DFT results

OH-terminated amorphous HfO2 (6.7 OH nm⁻²), reaction O-H* + Hf(NMe2)4 → O-Hf(NMe2)3* + HNMe2 (Hf(NMe2)4 = tetrakis(dimethylamido)hafnium) at a full inhibitor layer of iodoethane (bound by EtI → C2H5* + I*; 1.7 per nm²), less one molecule per cell,, 1.19 nm² cell, gas at 10 Pa | transition-state theory on HSE06-D3(BJ)//r2SCAN+rVV10 (remark: not checked against measurements; one patch of a glass that a learned potential made; other bonds change too; with estimated vibrations) | Arrhenius activation energy of the reaction from the adsorbed state (250 °C) 0.48 eV | log10 of the rate constant of the reaction from the adsorbed state in s⁻¹ (250 °C) 8.5 | log10 of the reverse rate constant in s⁻¹ (250 °C) 4.8 | log10 of the reaction probability per collision (250 °C) 0.0
defective α-AlF3(01-12) surface with one AlF3 added as an ad-unit, reaction Al(CH3)* + F* + Al(CH3)3(g) → Al(CH3)2* + AlF(CH3)2(g) at the added Al atom (originally bonded to 5 F), 1.92 nm² cell | HSE06-D3(BJ)//r2SCAN+rVV10 (remark: not checked against measurements) | reaction energy of the ligand's uptake 0.21 eV
tricarbonyl(2,3-dimethylbutadiene)ruthenium adsorbed on bare W(110), coverage 0.88 per nm², intact | rev-vdW-DF2 (remark: at best metastable, as a reacted form is lower in r2SCAN+rVV10) | shortest bond from adsorbate Ru to surface W 2.74 Å
bare Si(001)-2×1, band of the wag of GeH2 bonded to Ge (one mode per cell) at the reacting site after the step Ge2H6(g) → Ge2H5* + H* (at neighbouring atoms of two dimers in one row (bare Si and bare Si)), 2.4 nm² cell | DFT (PBEsol) (remark: the product may have lower forms) | harmonic wavenumber 476 cm-1
dissociative ionization of gaseous HOCH2CH2OH into HOCHCH2OH + H⁺ + 2 e⁻ by electron impact, parent molecule: ethylene glycol | PBE0-D3(BJ)//ωB97X-D3(BJ) | thermochemical threshold energy at 0 K 17.44 eV
Al(111) with 3.6 H per nm² on its terrace, etch step *AlH2 + *H → AlH3(g) (the Al is an adatom, and takes H from the terrace), 1.10 nm² cell | RPBE//r2SCAN+rVV10 (remark: not checked against measurements; a higher saddle may lie on the way; the saddle may be that of another motion) | activation barrier -0.03 eV | reverse barrier (from the adsorbed products) 0.45 eV | overall barrier (largest rise from any state to a later one, desorption included) 0.67 eV
gas-phase negative ion formation via e⁻ + TaOCl2 → TaCl2⁻ + O | PBE0-D3(BJ)//ωB97X-D3(BJ) (remark: not checked against measurements; a ground state's spin is unsure) | thermochemical threshold energy at 0 K 6.55 eV
isolated La atom dissolved in sp²-bonded a-BN, charge +1, Fermi level at mid-gap, mean over cells' lowest sites | r2SCAN+rVV10 on r2SCAN geometries (remark: not checked against measurements; the glass is a bond-switching model; the glass settled further in some cells) | solution energy (against bulk La) -3.45 eV | solution energy (against a free La atom) -7.66 eV
Sn-O bond breaking by HBr(aq) in SnO2 modeled as a Sn(OH)3-OSn(OH)3 cluster, 3 further explicit waters, etchant at 1 mol/L, its parts already together, a path on which the metal first binds the new group | ωB97M-V/SMD//B3LYP-D4 (remark: this method missed its lab check; the metal has fewer neighbors than in many solids, so may react far more easily than its film; the metal may hold too few waters; ωB97M-V's barriers on metals are below measured ones; forms with a further bridge, which can be much lower, were left out) | gas-phase electronic part of the Gibbs energy barrier at 25 °C 47.8 kJ/mol | continuum solvation part of the Gibbs energy barrier at 25 °C -5.4 kJ/mol | zero-point part of the Gibbs energy barrier at 25 °C 2.2 kJ/mol | thermal enthalpy part of the Gibbs energy barrier at 25 °C -3.1 kJ/mol | entropic (-TΔS) part of the Gibbs energy barrier at 25 °C 7.5 kJ/mol
monoclinic Rb3Cu8Se6 (space group No. 12), r2SCAN structure, axes b < c < a | PBEsol + Boltzmann transport with a constant mean free path (remark: the same calculation in r2SCAN missed its lab check; so anisotropic that a polycrystal's value can lie far from the mean) | ordinary weak-field Hall coefficient at 295 K (negative if electron-like) (averaged over directions) 8.08 ×10⁻¹⁰ m³/C
Ge dangling bond (backed by three Ge) with added H near the interface of GeO2 on Ge(001) (model 2), 2.3 Å into the Ge from interface 1 | HSE06 hybrid DFT (remark: one site in one model) | net spin moment (charge state 0) 0.00 μB
gaseous RuO2I, name: iododioxoruthenium | r2SCAN-D4//ωB97X-D3(BJ) (remark: not checked against measurements; a ground state's spin is unsure) | adiabatic ionization energy 9.55 eV
F-for-O substitution in amorphous Ga-Zn oxide with 5 Ga to every 1 Zn, at an O site originally bonded to Ga at 1.80 Å, Ga at 1.83 Å, Zn at 2.03 Å | DD-PBE0 (remark: a learned potential made the glass; not checked against measurements; one site in one model; the ion has left its site, so it's more like an interstitial near a neutral vacancy) | transition level below conduction band (+1/-1) 0.45 eV
rutile germanium oxide, P on the Ge site, charge +1 | HSE06 hybrid DFT | on-site force constant of P (softest direction) 22.4 eV/Å² | on-site force constant of P (intermediate direction) 33.2 eV/Å² | on-site force constant of P (stiffest direction) 41.8 eV/Å²
orthorhombic La11Ni4In9 (space group No. 65), r2SCAN structure, axes c < a < b | r2SCAN meta-GGA | product ρλ of resistivity and mean free path (constant mean free path, along a) 70.0 ×10⁻¹⁶ Ω m² | product ρλ of resistivity and mean free path (constant mean free path, along b) 52.8 ×10⁻¹⁶ Ω m² | product ρλ of resistivity and mean free path (constant mean free path, along c) 16.7 ×10⁻¹⁶ Ω m² | product ρλ of resistivity and mean free path (constant mean free path, from the conductivity's mean over directions) 32.2 ×10⁻¹⁶ Ω m²
single W adatom on Ta(110) covered by one pseudomorphic Ti layer | DFT (PBEsol) (remark: not checked against measurements; the program warned about an electronic state; the added element's arrangement is assumed) | hopping diffusion barrier in the easiest direction 0.573 eV | barrier for exchange with a surface atom 0.553 eV
SiCl2/PtSi(011), Si-terminated, axes b < a < c | optB88-vdW//rev-vdW-DF2 (remark: the same calculation in rev-vdW-DF2 missed its lab check) | adsorption energy (negative if bound) -2.11 eV | formation energy (against HCl(g), SiH4(g) and H2(g)) -2.36 eV
reaction 33/5 Al3Sc(s) + ScCp3(g) → 99/20 Al4C3(s) + 1/20 Sc2C3(s) + 15/2 ScH2(s) | r2SCAN+rVV10//rev-vdW-DF2 (remark: this method missed its lab check, putting depositions too far uphill) | electronic reaction energy -11.68 eV | reaction free energy with each gas at 1 bar (200 °C) -11.23 eV | reaction free energy with each gas at 1 bar (300 °C) -10.77 eV | reaction free energy with each gas at 1 bar (400 °C) -10.33 eV
gas-phase reaction Al(iPr-amd)I2 → Al(CH3CH(CH3)NC(CH3)NCHCH3)I2 + CH3, iPr-amd: N,N'-diisopropylacetamidinate | a collision-limit estimate on ωB97M(2)//PBE0-D3(BJ) with Lindemann falloff (remark: not checked against measurements) | log10 of an upper bound on the rate constant in s⁻¹ (300 °C, in 100 Pa of N2) -10.8
gas-phase ion-pair formation e⁻ + CuCp(OH2) → Cu(OH2)⁺ + Cp⁻ + e⁻ | ωB97M-V//ωB97X-D3(BJ) (remark: not checked against measurements) | thermochemical threshold energy at 0 K 7.37 eV
amorphous Ga-Zn oxide (Ga:Zn = 1:1), H atom (of a hydroxyl; nearest O at 0.988 and 1.76 Å; its O has Ga at 1.93 Å (which has 5 O), Zn at 2.05 Å (5 O)) at interstitial H (charge -1; as a hydroxyl; nearest metals Ga at 2.4 Å, Ga at 2.5 Å, Zn at 2.5 Å, Ga at 2.7 Å and Ga at 2.9 Å) | r2SCAN meta-GGA (remark: such values missed their lab check, which had only other elements; a learned potential made the glass; metals trap two of the electrons, and in HSE06 such forms are almost never as stable as charge +1; includes a lasting rearrangement of the glass) | quadrupole coupling C_Q of ²H 0.221 MHz | field-gradient asymmetry η 0.05
gaseous CrCl, name: chromium monochloride | ωB97X-D3(BJ) | Cr-Cl distance 2.216 Å
orthorhombic Pd2PbBi (space group No. 36), r2SCAN structure, axes b < a < c | HSE06 hybrid DFT | ballistic conductance per area (across the (111) plane) 0.383 ×10¹⁵ S/m²
amorphous Ga-Zn-O with Ga:Zn = 1:2, O atom (bonded to 1 Ga and 3 Zn; 2.81 Å from the defect) at interstitial H (charge +1; as a hydroxyl; nearest metals Zn at 2.5 Å, Zn at 2.5 Å, Zn at 2.7 Å, Zn at 2.9 Å and Zn at 3.2 Å) | LAK on r2SCAN geometries (remark: such values missed their lab check; a learned potential made the glass; includes a lasting rearrangement of the glass) | quadrupole coupling C_Q of ¹⁷O 3.30 MHz